formula, space group, case, method, remark, result
Ni5Hf4Tm, Amm2, species: O2, DFT-r2SCAN, -, −ΔE_rxn for O2 uptake 12.77 eV per molecule; first-step O2 uptake by mass 2.0 %
VCuLi2S4, P-42m, -, r²SCAN+rVV10, the crystal is unstable, −ΔE_rxn for O2 uptake 6.25 eV per molecule
K2LiInP2, Ibam, -, r²SCAN+rVV10, the crystal is unstable, −ΔE_rxn for O2 uptake 8.54 eV per molecule
Ir2P2SeS, P21, -, DFT-r2SCAN, the crystal is unstable, −ΔE_rxn for O2 uptake 4.76 eV per molecule
Mo4InO6, P4/mbm, species: O2, DFT-r2SCAN, -, −ΔE_rxn for O2 uptake 6.31 eV per molecule; first-step O2 uptake by mass 4.0 %
MnCd2MgTe4, Pmn21, species: O2, r²SCAN+rVV10, -, −ΔE_rxn for O2 uptake 8.23 eV per molecule; first-step O2 uptake by mass 2.0 %
IrSn2TlS6, C2/m, -, r²SCAN+rVV10, -, −ΔE_rxn for O2 uptake 4.15 eV per molecule; first-step O2 uptake by mass 5.8 %
PbPoS3, Pnma, -, r²SCAN+rVV10, -, −ΔE_rxn for O2 uptake 4.14 eV per molecule; first-step O2 uptake by mass 12.5 %